compound, system, method, remark, result
pristine (110) surface of rutile TiO₂, "ordered monolayer of the phosphonic acid C10H6F17O3P (R-PO(OH)2 → RPO3H* + H*, R = 1H,1H,2H,2H-perfluorodecyl, H* on a surface anion), molecular coverage 2.61 nm⁻², 1 per periodic cell", optB88-vdW on rev-vdW-DF2 geometries, this kind of calculation missed its lab check; sensitive to the slab's thickness; such changes were mostly too negative, "change in work function on coating (the step in the vacuum level, with no band bending) 0.27 eV"
amorphous WO3, "reaction W-O + H2 → W-H + H-O of one molecule with one W-O bond, at one 2.02 Å bond picked as typical, with the attacked W bonded to 5 O, and the leaving O to 2 W at an angle of 170° to the bond", PBE0-D3(BJ) on r2SCAN+rVV10 geometries, "the same calculation in r2SCAN+rVV10 missed its lab check on reaction energies; a learned potential made the glass; other bonds change too; its cells are open ones, with large voids; the search is unsure in glasses with a metal; reducing the cations instead may be far more favourable; the attacked bond doesn't fully break", "reaction energy (from the free gas and the empty glass, negative if favourable) 0.62 eV"
Ga₂O₃ in the amorphous state, "O atom (bonded to 3 Ga; 2.70 Å from the defect) at an O vacancy holding one H (charge -1; as H on metal; the missing O was bonded to 3 Ga; nearest metals Ga at 1.7 Å, Ga at 1.9 Å, Ga at 2.1 Å, Ga at 3.1 Å and Ga at 3.3 Å)", LAK on r2SCAN geometries, such values missed their lab check; a learned potential made the glass; metals trap two of the electrons; includes a lasting rearrangement of the glass, quadrupole coupling C_Q of ¹⁷O 5.59 MHz
TiN(111) with 1 ML O in the next-layer N positions and H on one third of the O, "band of the O-H stretch of OH bonded to three Ti (one mode per cell) at the reacting site before the step O-H* + SiMe3(NMe2) → O-SiMe3* + HNMe2, simulation cell of 0.9 nm²", DFT (PBEsol), such values missed their lab check in r2SCAN+rVV10; an idealized termination, harmonic wavenumber 3689 cm-1
"HNMe2 adsorbed on 4H-SiC(000-1), with one H on each top C atom", "non-dissociative adsorption, θ = 1.02 nm⁻²", r2SCAN+rVV10 in VASP, not checked against measurements, adsorption energy (negative if bound) -0.32 eV
adlayer of acac on Pt(111), "1.29 nm² cell, acac: acetylacetonate", rev-vdW-DF2, "at best metastable in rev-vdW-DF2; a forced packing, past saturation", work function (7.0 per nm²) 5.21 eV; mean Bader charge per adsorbate (7.0 per nm²) -0.24 e
amorphous oxide with a metal composition of In:Ga:Zn = 2:3:1, "O atom (neighbours Ga at 1.81 Å (which has 4 O), Ga at 1.85 Å (3 O), In at 2.24 Å (6 O); 3.26 Å from the defect) at an O vacancy (charge 0; the missing O was bonded to 1 In and 2 Ga; nearest metals Ga at 1.7 Å, Ga at 1.8 Å, In at 2.6 Å, In at 3.2 Å and Zn at 3.5 Å), broadened by 1 eV, energy scale aligned to the experimental peak of ZnO", r2SCAN with half a core hole, such values missed their lab check; a learned potential made the glass, onset of the O K-edge absorption (where the cross-section reaches 0.25 Mb) 532.14 eV; centroid of the O K-edge absorption (over 528 to 548 eV) 539.03 eV; peak energy of the O K-edge absorption (1st of 3 peaks) 534.6 eV; peak energy of the O K-edge absorption (2nd of 3 peaks) 538.0 eV; peak energy of the O K-edge absorption (3rd of 3 peaks) 541.9 eV
Si(001)-2×1 with adsorbed H on all spectator sites, "those unreacted Si-H bonds that were held in place (14 per cell) around the step GeH3* → GeH* + H2(g) (at the two atoms of one dimer (Ge-GeH3 and Ge-H)), simulation cell of 2.4 nm²", finite-field PBEsol, not checked against measurements; each bond is taken as a local mode, "summed infrared intensity of their stretches (before the step, field normal to the surface) 165 km/mol"